DFT results

crystal	system	functional	remark	stable charge state at the VBM of InP [e]	favored charge state under n-type-limit conditions, EF = EC of InP [e]
V_P near the interface of Al2O3 with the In-terminated (001) face of InP	InP side, 2.0 Å from interface 1, i.e. the upper (001) face of InP with cation termination meeting Al2O3	hybrid DFT (HSE06)	one site in one model; shallow levels aren't counted; includes a wider rearrangement of the stack	1	-1
an In dangling bond (backed by two P and one O) with Si in place of the In near the interface of HfO2 on In-terminated InP(001)	1.0 Å into the InP from interface 2, the lower cation-terminated (001) face of InP against HfO2	TASK	one site in one model; shallow levels aren't counted	2	0.00